DFT results

## methylated amorphous SiO2 with 2.8 Si-CH3/nm² and 1.4 OH/nm² (model of SiOCH), butylsilane adsorbed, 1.45 nm² surface unit cell
r2SCAN+rVV10 results
remark: one patch of a glass that a learned potential made; the slab may have a lower form
shortest distance from the molecule's C to the surface's H: 2.47 Å
net Bader charge of the adsorbed molecule: 0.02 e